Computed values

RuSi4P4 [P1, No. 1]; DFT-r2SCAN; high-frequency relative permittivity: 13.47; frequency of the lowest-lying optical mode: 202 1/cm; highest zone-centre vibrational frequency including the LO shift: 534 1/cm; greatest of the three principal refractive indices: 3.72; average Ru BEC: -5.40 e
ThCoB [P4/nmm]; DFT-r2SCAN; heat of formation: -0.38 eV per atom
Cs2HfCl6 [P-3m1, No. 164], temperature: 300; Boltzmann equation in PET-MAD, on a structure that the potential relaxed and DFT didn't; coherence (tunnelling) conductivity normalised to total κL at 300 K (BTE, MLIP force constants): 21 %; Γ_4ph/Γ_total of heat-carrying modes (300 K, BTE, ML potential): 22 %; phonon MFP at 50% of cumulative κL at 300 K from the Boltzmann transport equation with an MLIP: 5.2 nm
Pb2SnCl6 [P-62m, No. 189]; DFT-HSE06; calculated direct band gap: 3.00 eV